Computed values

Crystal, Space group, Functional, Remark, net magnetic moment μ [μ_B/atom]
orthorhombic AlAuFe8, Pmma, r²SCAN, -, 2.09
Ti26Pd27Sn25, R3, r²SCAN, the magnetic order is undecided, 0.03